{"formula": "ZnPt₂SrGe", "sg": "I4̄m2", "xc": "HISS", "calculated energy band gap [eV]": 0.00}
{"formula": "Au₂K₃CsSb₂", "sg": "Pm", "case": "neutral vacant Au site, supercell of 32 atoms", "xc": "HSE06", "calculated maximum gap around the Fermi energy [eV]": 1.011, "calculated energy gap between occupied and unoccupied states [eV]": 0.000}
{"formula": "Hg₂CdSeTe₂", "sg": "Cmc2₁", "xc": "PET-MAD-S 1.6 (machine-learned potential)", "E_form [eV/atom]": -0.36}
{"formula": "RbK4CuSb2", "sg": "R-3m", "case": "neutral Rb vacancy, 32-atom cell", "xc": "r2SCAN+rVV10", "net μ_spin per cell [Bohr magnetons]": 1, "maximum atom-resolved spin moment [Bohr magnetons]": 0.041}
{"formula": "AlPt₄Sc₂Ge (010) surface", "sg": "Amm2", "case": "8.8 Å thick layer", "xc": "optB88-vdW", "remark": "doubtful: it includes the strain energy of another functional's geometry", "specific surface energy [J/m2]": 1.85}
{"formula": "Au₅Ni", "case": "(100) slab, approximately 13 Å in thickness, {100}-oriented in the parent tetragonal frame, silver in place of the outermost gold", "xc": "MGGAC", "mean density of states in a window of roughly ±0.2 eV centred on EF [states/eV per atom]": 0.420}
{"formula": "orthorhombic indium tungstate (100) surface", "case": "13.5 Å thick layer", "xc": "r2SCAN+D3(BJ)", "specific surface energy [J/m2]": 0.47}
{"formula": "NaCsTe (100) surface", "sg": "P4/nmm", "case": "5.2 Å thick layer", "xc": "r2SCAN+D4", "remark": "doubtful: it includes the strain energy of another functional's geometry", "specific surface energy [J/m2]": 0.26}